Ti2NbVO8 (Cmm2, orthorhombic), uniaxial strain ε = +1.2% along [010] | DFT (PBE) | longest distance from O to its first shell of neighbours: 2.093 Å | mean transverse strain: -0.122 %
2H-BaMnO3 (P63/mmc, hexagonal), ε_biax = +2% in the (10-10) plane, all other strains zero | DFT (PBEsol) (remark: not the ground state) | mean distance to the nearest neighbour: 2.098 Å | shortest distance from Mn to its first shell of neighbours: 1.911 Å | longest distance from Mn to its first shell of neighbours: 1.913 Å
CsW2O6 (Fd-3m, cubic), ε_biax = +3% in the (001) plane | DFT (PBE) | energy relative to the unstrained cell: 18.67 meV/atom | mean in-plane stress, positive in tension: 6.485 GPa
ordered TiS1.5Te0.5 (P3m1, trigonal) | rev-vdW-DF2 | formation energy: -1.14 eV/atom
MgZr2O5 (Cmcm, orthorhombic), ε_biax = +1.5% in the (001) plane | PBE+D2 | electron effective mass: 1.73 m_e
Rb2TlVO4 (P21/m, monoclinic) | PBE+U | largest spin moment on one atom: 0.000 μB
CoPt (Pmma, orthorhombic) | DFT-LDA (remark: doubtful: it includes the strain energy of another functional's geometry) | formation energy: -0.05 eV/atom [experimental value: CoPt (P4/mmm): formation enthalpy -26.8 kJ/mol (ordered)]
TiAl (P4/nmm) | DFT (PBEsol) | density of states within about 0.2 eV of the Fermi level: 0.919 states/eV per atom | mean Fermi velocity: 2.674 10⁵ m/s